Al₃SbAs₂ (space group I4̄m2, #119) by r²SCAN+D3(BJ) (remark: doubtful) -> average electron effective mass 0.35 m0
CuRu₃Al₂ (space group P3̄m1, #164) by r²SCAN -> electronic density of states near the Fermi level (within about 0.2 eV) 1.026 states/eV per atom, free-carrier plasma energy averaged over all directions 4.694 eV, ħω_p,ab 4.966 eV, unscreened plasma frequency along c 4.098 eV, ρ × λ (directional average) 7.914 10⁻¹⁶ Ω m², resistivity–mean free path product in the basal plane 7.276 10⁻¹⁶ Ω m²
Ti2CGe MAX phase (space group P63/mmc), at 9 GPa by PBEsol -> lattice parameter a 3.002 Å, unit cell dimension c 12.69 Å, ρ 6.045 g/cm3, mean nearest-neighbour (NN) spacing 2.226 Å, shortest bond length from Ge to its first coordination sphere 2.665 Å, longest Ge bond length in the first coordination shell 3.002 Å; vs measured: Ti2CGe (MAX phase, P63/mmc) at ambient pressure: a = 3.07, c = 12.93 Å; Ti2CGe (P63/mmc) at ambient pressure: density = 5.68 g/cm³ (theoretical density from lattice parameters)
ordered HgTe₀.₇₅S₀.₂₅ (space group P4̄3m, #215) by PET-OMAD-S (machine-learned potential) -> highest Γ-point phonon frequency of the simulation cell 218.8 cm-1, enthalpy of mixing ΔH_mix from the F4̄3m end members HgTe and HgS 16.46 meV per atom